{"compound": "amorphous SiO2 with 4.1 OH per nm²", "system": "reaction O-H* + HfCp2Cl2 → O-Hf(C5H5)2Cl* + HCl (HfCp2Cl2 = dichlorobis(cyclopentadienyl)hafnium) at a full inhibitor layer of bis(dimethylamino)dimethylsilane (bound by SiMe2(NMe2)2 + H* → SiC4H12N* + C2H7N; 2.1 per nm²), less one molecule per cell,, 1.45 nm² cell, gas at 10 Pa", "method": "transition-state theory on rev-vdW-DF2//r2SCAN+rVV10", "remark": "not checked against measurements; one patch of a glass that a learned potential made; the reference layer relaxed to a lower form; the slab has a lower form; with estimated vibrations", "log10 of the net turnover frequency in s⁻¹ at 150 °C, neglecting competing reactions": -8.0, "log10 of the net turnover frequency in s⁻¹ at 250 °C, neglecting competing reactions": -6.9, "log10 of the net turnover frequency in s⁻¹ at 350 °C, neglecting competing reactions": -6.1}
{"compound": "amorphous Si3N4 functionalized with fluorine at 4.3 atoms/nm² and NH at 4.3 groups/nm²", "system": "reaction F* + aniline → NHPh* + HF, surface cell area 1.16 nm², p = 10 Pa", "method": "transition-state theory on r2SCAN+rVV10", "remark": "this method missed its lab check on sticking probabilities; its edge-sharing tetrahedra may be unusually reactive; one patch of a glass that a learned potential made; the slab has a lower form; with estimated vibrations", "log10 of the net turnover frequency in s⁻¹ at 150 °C, neglecting competing reactions": -10.5, "log10 of the net turnover frequency in s⁻¹ at 250 °C, neglecting competing reactions": -8.8, "log10 of the net turnover frequency in s⁻¹ at 350 °C, neglecting competing reactions": -7.6, "log10 of the net turnover frequency in s⁻¹ at 450 °C, neglecting competing reactions": -6.7}